DFT results

| compound | case | method | remark | isotropic ³³S hyperfine constant [MHz] | ³³S anisotropic hf interaction constant b (A_parallel = a_iso + 2b) [MHz] |
|---|---|---|---|---|---|
| 2H-AlN | Ca_Al–S_N complex, charge +1, spin 1/2, about Cs symmetry, nucleus: S with 3 Al at 2.18 to 2.19 Å and 1 Ca at 2.47 Å, part of the defect, 3.52 Å from the atom with the most spin | PBEsol on HSE06 geometries | the isotropic part lacks core polarization | -0.71 | 0.35 |
| zincblende GaP | S_P–V_Ga complex, charge 0, spin 1, about C3v symmetry, nucleus: S with 3 Ga at 2.35 Å, part of the defect, 3.81 Å from the atom with the most spin | DD-PBE0 on HSE06 geometries | the isotropic part lacks core polarization | -1.39 | -0.07 |